First-principles data

r²SCAN+rVV10 run on one bismuth atom on an unsupported 1H-phase WS2 monolayer with one sulfur vacancy on the upper side, relaxed adsorption geometry, approach from above (remark: this method missed its lab check) finished: atom height above the monolayer mid-plane = 2.20 angstrom
HSE06 on r²SCAN geometries run on amorphous In-Ga-Zn oxide (In:Ga:Zn = 4:1:1), In atom (bonded to 6 O; 3.41 Å from the defect) at interstitial H (charge -1; as H on metal; nearest metals Zn at 1.7 Å, In at 2.3 Å, In at 2.4 Å, In at 2.5 Å and In at 3.0 Å) (remark: such values missed their lab check, which had only other elements; a learned potential made the glass; usually not the lowest form at this charge; includes a lasting rearrangement of the glass) finished: ¹¹⁵In NQCC (C_Q) = 232 MHz